Simulation summary

Compound	Symmetry	Theory	Remark	Harmonic mean of the directional hole effective masses [m_e]
HgCdBaCs2S4	Cm	r²SCAN	doubtful	1.639
Al6AsSb5	C2	PBEsol+D3	-	0.199